Calculated properties

Ca2O3Sr [#164] by r²SCAN => formation energy from the elements -3.14 eV/atom
F6GaNi [#148] by GGA-PBEsol => cell parameter a 4.887 angstrom, cell parameter along the c axis 12.98 angstrom
Co5Si [P4/mmm], (101) surface, 9.9 Å film by mBEEF (remark: doubtful: it includes the strain energy of another functional's geometry) => surface energy γ 2.49 J/m2
BiNbO4 [#15] by r²SCAN => conduction-band effective mass 1.17 m0
Al2Mo7Nb5Pt2 [#6], neutral missing aluminum atom (next to 7 Mo and 5 Nb), supercell size: 32 atoms by r²SCAN => mean radial displacement of the defect's first coordination shell (positive outward) -0.026 angstrom, maximum host-atom displacement 0.078 angstrom
AgIn2Ni [#44], (100)-oriented surface, 8.8 Å thick film by r²SCAN+rVV10 => work function Φ 4.12 eV
S3Sc4Se [#65], chlorine replacing sulfur (site 1 of 2), 1/12 substitution by r²SCAN => D(E) averaged from about 0.4 eV below to about 0.4 eV above EF 0.505 states/eV per atom
NbTe3 [#11] by HSE06+D3(BJ) => D(E) averaged from about 0.4 eV below to about 0.4 eV above EF 0.316 states/eV per atom
TiMo6Co [C2/m], neutral Mo vacancy (next to 1 Co, 10 Mo and 3 Ti), 24-atom cell, from the pure elements by r²SCAN+rVV10 (remark: doubtful: it includes the strain energy of another functional's geometry) => defect formation enthalpy ΔHf 3.57 eV
stillwellite-type BBaO5P, sulfur replacing oxygen (next to 1 B and 1 P), 1/15 substitution by HSE06 => calculated largest Eg near the Fermi energy 7.004 eV, calculated highest occupied to lowest unoccupied eigenvalue gap 7.004 eV
Pb7S8Sn [#139], indium replacing lead (site 1 of 2), 1/14 substitution by r²SCAN => calculated highest occupied to lowest unoccupied eigenvalue gap 0.000 eV
Ag2HgS2Se2Sn [#42] by SevenNet-0 (machine-learned potential) => B0 43 GPa
Sr3PdSn3Bi2, (10-10) film, about 14 Å thick (on the ordered crystal's own axes), with Ca for the outermost Sr by HSE06 => calculated band gap 0.00 eV
Co4IrRh2 [#12], (100)-oriented surface, 8.5 Å thick film by HSE12s (remark: doubtful) => work function Φ 4.26 eV
As3Ge2Mg2P [#5], silicon replacing germanium, 1/8 substitution by HSE06 => calculated largest Eg near the Fermi energy 1.881 eV, calculated highest occupied to lowest unoccupied eigenvalue gap 1.881 eV
Mg3AgCu2 [P4/mmm] by GGA-PBEsol => formation energy from the elements -0.12 eV/atom
Ba4SSe3 [#47], tellurium replacing selenium (site 1 of 2), doped with 8.33% tellurium by MN12-SX => calculated largest Eg near the Fermi energy 2.578 eV, calculated highest occupied to lowest unoccupied eigenvalue gap 2.578 eV
TaMo2CN2 [P-6m2], (11-20) surface, 7.2 Å film by GGA-PBEsol => surface energy γ 3.19 J/m2
PtV2Te6 [C2/m], sheet, 2 layers by HISS => work function Φ 5.29 eV
YVO4 [I41/amd], Bi substituting for V, 1 in 6 by HSE06 => calculated largest Eg near the Fermi energy 3.783 eV, calculated highest occupied to lowest unoccupied eigenvalue gap 3.783 eV; vs expt.: undoped YVO4 (I41/amd): band gap 3.5 eV
N7PTi5Zr3 [#5], long dopant–dopant distance by OFR2 (remark: doubtful: it includes the strain energy of another functional's geometry) => pair association energy (negative favors association) -0.371 eV
Ca3Mg2Cu2As4 [P-3m1], Sc substituting for Ca (9-fold site), 1 in 9 by r²SCAN => substitutional energy 1.21 eV
CoGe2Y [#63], (001)-oriented surface, 8.2 Å thick film by GGA-PBEsol => work function Φ 4.29 eV
CdGeN2 [#122], (110)-oriented surface, 3.5 Å thick film by PBEsol+D3(BJ) (remark: doubtful: it includes the strain energy of another functional's geometry) => surface energy γ 1.76 J/m2
Ta12GeSe23 [P31m] by LDA => D(E) averaged from about 0.4 eV below to about 0.4 eV above EF 0.668 states/eV per atom
Pt2NiAl3 [R3m], Ga substituting for Al (site 1 of 3), 1 in 12 by GGA-PBEsol => substitutional energy 0.45 eV
CdS2Zn [#31], (100)-oriented surface, 3.9 Å thick film by GGA-PBEsol => CBM depth below vacuum 3.56 eV
L12 Ni3Pt [#221], gallium replacing platinum, 1/8 substitution by GGA-PBEsol => substitutional energy -0.86 eV
Pt2S10Sn3 [#12], two-dimensional structure, layer number N = 1 by LDA => calculated Eg (direct) 1.601 eV
Co2LaRu [#160] by GGA-PBEsol => calculated band gap 0.00 eV
Hf3Mn2Ag [P4/mmm], Zn substituting for Ag, 1 in 4 by GGA-PBEsol => substitutional energy -0.06 eV
Ag3Au12Mn [#123] by r²SCAN+rVV10 (remark: doubtful) => D(E) averaged from about 0.4 eV below to about 0.4 eV above EF 0.317 states/eV per atom